Formula & System & Functional & Remark & Result \\
\hline
dissociation of adsorbed Mo(C2H5)F3 into adsorbed Mo(C2H5)F2 and F on Mo(110) & - & RPBE//rev-vdW-DF2 & this method puts whole depositions too far uphill & ΔE of reaction with adsorbates at infinite separation -0.17 eV \\
TiNI2* dissociation into TiI2* and N* on the N/Ti-terminated TiN(100) surface & - & optB88-vdW//rev-vdW-DF2 & this method puts whole depositions too far uphill & ΔE of reaction with adsorbates at infinite separation 2.91 eV \\
a-Al2O3 slab with 7.2 surface OH per nm² & reaction O-H* + MoO2Cl2 → O-MoO2Cl* + HCl at a full inhibitor layer of acetylacetone (enol) (bound by Hacac + OH* → C5H7O2* + H2O; 3.6 per nm²), less one molecule per cell,, supercell area of 1.11 nm² & rev-vdW-DF2//r²SCAN+rVV10 & not checked against measurements; one patch of a glass that a learned potential made; the slab has a lower form & reaction energy from the separated reactants to the adsorbed products -0.74 eV; E(separated products) − E(separated reactants) -0.64 eV \\
clean Ru(0001) surface & reaction OctSH → C8H17S* + H* (by S-H scission; OctSH = 1-octanethiol), supercell area of 1.57 nm² & rev-vdW-DF2//r²SCAN+rVV10 & not checked against measurements & energy change from isolated reactants to adsorbed products, surface annealed -3.48 eV \\